First-principles data

compound & space group & case & theory & remark & result \\
\hline
C5RuSe5 & C2/c & - & r2SCAN+rVV10 & - & E$_{form}$ 1.05 eV/atom \\
MgCu$_2$SiTe$_3$S & Pc & - & r2SCAN & - & a 6.813 Å; lattice constant b 7.105 Å; unit-cell parameter c 10.69 Å; density 4.894 g/cm³; mean nearest-neighbour (NN) spacing 2.381 Å; conventional unit cell angle β 128.8 deg \\
Ni5AuAgIn5 & Cm & - & PBEsol & - & cell volume per atom 17.3 Å3/atom \\
NiCo3Ge3Si & R3 & -2.4% biaxial strain in the (10-10) plane, other dimensions held & HSE06 & - & theoretical band gap E$_g$ 0.00 eV \\
TlIn$_4$I$_5$ & R$\bar{3}$m & - & PBEsol & doubtful & mean clamped-ion dielectric constant 8.438; n$_∞$ (orientational average) 2.905 \\
Nb$_3$FeCu & Fmmm & using the Zr$_3$FeCu cell parameters & LDA & - & DOS near E$_F$ (about ±0.2 eV) 1.311 states/eV per atom \\
ordered Mg$_{0.25}$Cd$_{0.25}$Hg$_{0.5}$Se & P3m1 & -2% biaxial strain parallel to (0001) & HSE06 & - & theoretical minimum vertical band gap 0.549 eV \\
PdTl2F6 & P-3m1 & - & PBEsol & - & c$_{33}$ 36.58 GPa; c$_{44}$ 8.32 GPa; Poisson's ratio ν$_H$ in the Hill approximation 0.348; aggregate compressional wave velocity V$_P$ 2.435 km s⁻¹; transverse acoustic velocity v$_T$ in polycrystalline form 1.174 km s⁻¹; Debye temperature Θ$_D$ from the average sound velocity 157.2 K \\